Calculated properties

According to r2SCAN, Ge3 Ru3 Sc2 Zr1 (Amm2, no. 38) has an average Bader charge of Sc of 1.58 e, an average Bader charge of Zr of 1.65 e, an average Bader charge of Ru of -0.81 e and an average Bader charge of Ge of -0.80 e.